Computed values

Formula & Space group & Method & Remark & ΔH$_f$ [eV/atom] & observed \\
\hline
Ag3VS3Se & R3m & DFT-HSE06 & - & -0.48 & - \\
S$_5$TeTiV$_2$ & P3m1, #156 & rVV10 & - & -0.95 & - \\
BiClS$_2$Sr & C2/m, #12 & optB88-vdW & doubtful: it includes the strain energy of another functional's geometry & -1.53 & - \\
O$_3$Sc$_2$ & P6$_3$/mmc, #194 & DFT-PBEsol & - & -3.54 & O3Sc2 (Ia-3): formation enthalpy = -455.6 kcal/mol, or -3.951 eV/atom (298 K) \\
IrMoV$_2$ & Fm$\bar{3}$m, #225 & PET-OMat-S (machine-learned potential) & - & -0.34 & - \\
HfTiCN & Pmn21 & DFT-r2SCAN & - & -1.14 & - \\
Al$_2$Ba$_2$Ga$_2$S$_5$Se$_3$ & P1, #1 & DFT-r2SCAN & - & -1.51 & - \\
BiHgSbSn & R3m, #160 & PET-OMat-S (machine-learned potential) & - & 0.13 & - \\
TaNi5 & F-43m & DFT-r2SCAN & - & -0.21 & - \\
NbSi$_2$Ta$_2$Zr & Fmm2, #42 & DFT (LDA) & - & -0.65 & - \\
As$_3$Cs$_2$K$_2$Mg$_4$Sb & I4mm, #107 & r²SCAN+SOC & - & -0.80 & - \\
BaS$_5$Sr$_4$ & I4/mmm, #139 & DFT-r2SCAN & - & -2.46 & - \\
Br$_2$Cs$_3$N$_6$Rb & P4, #75 & DFT (LDA) & - & -0.99 & - \\
AlGa$_3$S$_2$SeTe$_3$ & Cm, #8 & DFT-PBEsol & - & -0.45 & - \\
PbTe$_4$Zn$_3$ & P$\bar{4}$3m, #215 & DFT-HSE06 & - & -0.43 & - \\
SSe$_3$Sn$_4$Te$_4$ & Cm, #8 & DFT (LDA) & doubtful: it includes the strain energy of another functional's geometry & -0.22 & - \\